Calculated properties

crystal	symmetry	method	wavelength of the reflectance dip [nm]	R at the reflectance dip [%]
Mg4RhCu3	P4/mmm	r²SCAN	570	62
HoFeSi	P4/nmm	r²SCAN	420	37
GdSi	Pnma	r²SCAN	570	42
Co2YSi2	I4/mmm	r²SCAN	500	38
Ru2ScB3	Cmcm	r²SCAN	680	49
La4GeSbSe2	P2/m	r2SCAN+rVV10	610	29
SnNiMg2	P63/mmc	r²SCAN	400	55
NbBS	P-3m1	r2SCAN+rVV10	740	37
Zr2Zn16Ga	R3m	r²SCAN	530	55
Ir2Mg4Sr	P42/mnm	r²SCAN	450	55
PtRh6Ru	P4/mmm	r²SCAN	400	75
Hf2ZrCu4Ge4	Immm	r²SCAN	700	46
In2Au4Ba	I4/mcm	r²SCAN	700	55
CaLaPtAu	Amm2	r²SCAN	610	32
C15 Fe2Pr	Fd-3m	r²SCAN	510	53
ScTh2B6C3	P6/mmm	r²SCAN	440	33
BaSrPdGa	R3m	r2SCAN+rVV10	410	29
Fe3Pt	Cmcm	r²SCAN	420	50
Al3MgLa2	R-3m	r²SCAN	660	59
Y2LaS4	Cmcm	r²SCAN	650	10
Al2MgY3	P4/mmm	r²SCAN	410	55
Zn4Au2Ca	P42/mnm	r²SCAN	480	62
ordered Rh2As0.5P0.5	R-3m	r²SCAN	410	34
Sr3Pd2Pt2Ga4	P-3m1	r²SCAN	400	38